Crystal & Symmetry & Case & Theory & Remark & Result \\
\hline
Hf$_2$SnSiO$_8$ & I$\bar{4}$m2, #119 & (100) in-plane biaxial strain of +1% & GGA-PBE & - & theoretical band gap 3.08 eV \\
tantalum niobium nitride (TaNb$_5$N$_6$) & Imm2, #44 & - & GGA-PBEsol & - & density of states within about 0.4 eV of the Fermi level 0.148 states/eV per atom \\
tungsten molybdenum rhenium telluride (W$_2$MoReTe$_8$) & Pm, #6 & at 6 GPa & LDA & - & density of states within about 0.4 eV of the Fermi level 0.407 states/eV per atom \\
W$_2$SSe$_3$ & P3m1, #156 & (0001) biaxial strain, ε$_∥$ = -3.6%, ε$_⊥$ = 0 & rev-vdW-DF2 & doubtful & hole mass (harmonic mean over directions) 0.656 m_e \\
Ag-Cu-Sn compound AgCuSn & I4/mmm, #139 & uniaxially strained by +2.4% along [110], zero transverse strain & LDA & - & density of states within about 0.2 eV of the Fermi level 0.325 states/eV per atom \\
HfNb2CN2 & C2/m & - & PET-OMat-S (machine-learned potential) & - & formation energy -1.11 eV per atom \\
PbSi5C5Sn & P3m1 & - & rSCAN & doubtful: it includes the strain energy of another functional's geometry & formation energy 0.17 eV per atom \\
calcium cadmium zinc sulfide (CaCdZn$_6$S$_8$) & P$\bar{4}$2m, #111 & - & SevenNet-0 (machine-learned potential) & - & bulk modulus 63 GPa \\